Formula & Symmetry & System & Functional & Result \\
\hline
zinc-blende ZnS & No. 216 & +2% biaxial strain in the (001) plane, other dimensions held & LDA & mean nearest-neighbour (NN) spacing 2.328 Å; distance from sulfur to the closest atom in its first coordination shell 2.328 Å; maximum first-shell bond length around sulfur 2.328 Å \\
ordered GaP0.25Sb0.75 & No. 25 & on the lattice of In4PSb3 & PBEsol & mean nearest-neighbour (NN) spacing 2.672 Å; avg. NN distance at the Ga site (4 neighbors) 2.756 Å \\
Sr2CuCoO6 & No. 123 & +2% uniaxial strain along [100], other dimensions held & PBEsol & mean nearest-neighbour (NN) spacing 2.037 Å; distance from copper to the closest atom in its first coordination shell 1.906 Å; maximum first-shell bond length around copper 1.984 Å \\
GdLuO3 & No. 156 & on the lattice of LaLuO3 & PBE & mean nearest-neighbour (NN) spacing 2.303 Å; avg. NN distance at the Gd site (7 neighbors) 2.456 Å \\
TaWSe4 & No. 164 & +1.6% uniaxial strain along [1-100], other dimensions held & PBE+D3(BJ) & mean nearest-neighbour (NN) spacing 2.567 Å; distance from tungsten to the closest atom in its first coordination shell 2.551 Å; maximum first-shell bond length around tungsten 2.563 Å \\
ordered TiS1.5Te0.5 & No. 156 & on the lattice of Mo2S3Te & rev-vdW-DF2 & mean nearest-neighbour (NN) spacing 2.471 Å; avg. NN distance at the Ti site (6 neighbors) 2.514 Å \\
BaSi2 & No. 164 & on the lattice of CaSi2 & PBEsol & mean nearest-neighbour (NN) spacing 2.566 Å; avg. NN distance at the Ba site (6 neighbors) 3.139 Å \\
Ta2NbVO10 & No. 6 & +3% uniaxial strain along [100], other dimensions held & r2SCAN & mean nearest-neighbour (NN) spacing 1.825 Å; distance from vanadium to the closest atom in its first coordination shell 1.596 Å; maximum first-shell bond length around vanadium 2.043 Å \\
Sc8O8STe3 & No. 123 & on the lattice of Y8O8STe3 & PBEsol & mean nearest-neighbour (NN) spacing 2.400 Å; avg. NN distance at the Sc site (4 neighbors) 2.140 Å \\
SrSnO3 & Pm-3m & on the lattice of SrTiO3 & PBEsol & mean nearest-neighbour (NN) spacing 2.109 Å; avg. NN distance at the Sn site (6 neighbors) 1.948 Å \\
zinc-blende TiC & No. 216 & on the lattice of TaC & LDA & mean nearest-neighbour (NN) spacing 2.066 Å; avg. NN distance at the Ti site (4 neighbors) 2.066 Å \\
GeSe2 & - & atomically thin sheet & PBEsol & mean nearest-neighbour (NN) spacing 2.553 Å; separation of the outermost nuclei along the surface normal 3.026 Å; a-axis lattice constant 3.563 Å; avg. NN distance at the Ge site (6 neighbors) 2.553 Å \\
Fe7Co & Cmmm & +2.4% shear strain between [010] and [001] & PBE & mean nearest-neighbour (NN) spacing 2.457 Å; distance from cobalt to the closest atom in its first coordination shell 2.450 Å; maximum first-shell bond length around cobalt 2.464 Å \\
α-Bi2SeO5 & Aem2 & -4.5% biaxial strain in the (100) plane, other dimensions held & r²SCAN+D3(BJ) & mean nearest-neighbour (NN) spacing 1.919 Å; distance from oxygen to the closest atom in its first coordination shell 1.697 Å; maximum first-shell bond length around oxygen 2.400 Å \\
WTaGeSi3 & No. 99 & +4.5% shear strain between [100] and [001] & PBEsol & mean nearest-neighbour (NN) spacing 2.620 Å; distance from tantalum to the closest atom in its first coordination shell 2.628 Å; maximum first-shell bond length around tantalum 2.734 Å \\
CdTeMoO6 & No. 113 & +2.4% biaxial strain in the (001) plane, other dimensions held & PBE+D3(BJ) & mean nearest-neighbour (NN) spacing 1.882 Å; distance from tellurium to the closest atom in its first coordination shell 1.910 Å; maximum first-shell bond length around tellurium 2.210 Å \\